Calculated properties

Compound; Symmetry; System; Method; Change of the net moment by a vacancy [μB]
SnSb2Te3; P-3m1, #164; V_Sb^0 defect; r2SCAN+rVV10; 0.00
MnPtAl; P63/mmc, #194; V_Mn^0 defect; r2SCAN; -4.2
AgSbS; Pnma, #62; V_Ag^0 defect; r2SCAN+rVV10; 0.00
Zn4SeS3; R3m, #160; V_Se^0 defect; HSE06; 0.00
Ti3PtN; R-3c, #167; V_N^0 defect; r2SCAN; 1.87
Ba2Lu2O5; Ima2, #46; V_O^0 defect; r2SCAN; 0.00
UHfN2; I41/amd, #141; V_N^0 defect; r2SCAN; 1.32
Zn3Al2Te6; C2, #5; V_Al^0 defect; r2SCAN+rVV10; 1